When the (6-2-45) surface plane of palladium sulfide (Pd3S8) (#148) is calculated with r²SCAN (remark: perhaps lowered by a distortion), the surface energy is 0.40 J/m2. We ran r²SCAN on the (001) surface plane of MnGa2 intermetallic (#123) and found that its surface energy is 1.14 J/m2. When D03 triiron silicide(111) surface is calculated with r²SCAN, the surface energy is 2.38 J/m2. We ran r²SCAN on Ta2SbO6F(211) surface (#74) (remark: perhaps lowered by a distortion) and found that its surface energy is 0.45 J/m2. When the (210) surface plane of strontium zirconium oxide (Sr6ZrO8) (#225) is calculated with r²SCAN, the surface energy is 1.05 J/m2. When Hf15SiO32(01-1) surface (#1) is calculated with r²SCAN, the surface energy is 1.33 J/m2. When tetragonal diiron boride(211) surface (#140) is calculated with r²SCAN, the surface energy is 2.64 J/m2. When the (20-1) surface plane of La3Co2Ga3 intermetallic (#12) (ISPIN = 1) is calculated with PBEsol, the surface energy is 1.08 J/m2. We ran r²SCAN on ordered AlAs0.75P0.25(331) surface (#215) (remark: may be polar) and found that its surface energy is 1.14 J/m2. We ran r²SCAN on the (20-1) surface plane of barium titanium oxide (Ba2Ti6O13) (#12) and found that its surface energy is 0.87 J/m2. When the (10-10) surface plane of Y10NiAl3 intermetallic (#194) is calculated with r²SCAN, the surface energy is 1.12 J/m2. We ran r²SCAN on the (11-2) surface plane of hafnium nitride (Hf7N8) (#2) and found that its surface energy is 1.59 J/m2. We ran r²SCAN on Mn3Se2S4(100) surface (#14) and found that its surface energy is 0.32 J/m2. We ran r²SCAN on α-potassium alanate(110) surface and found that its surface energy is 0.17 J/m2. We ran r²SCAN on Li2PbGeS4(001) surface (#121) and found that its surface energy is 0.47 J/m2. We ran r²SCAN on hexagonal MnNiGa(0001) surface (#194) and found that its surface energy is 1.58 J/m2.